First-principles data

Compound & Space group & Method & net magnetization [Bohr magnetons per atom] \\
\hline
AuF$_{6}$Pd & P$\bar{1}$, #2 & r2SCAN+rVV10 & 0.0 \\
EuIr$_{2}$P$_{2}$ & P3$_{2}$21, #154 & DFT (r2SCAN) & 0.0 \\